First-principles data

## ferroelectric lithium tantalate (11-20) surface [R3c], 5.1 Å film
PBEsol results
VBM depth below vacuum: 6.3 eV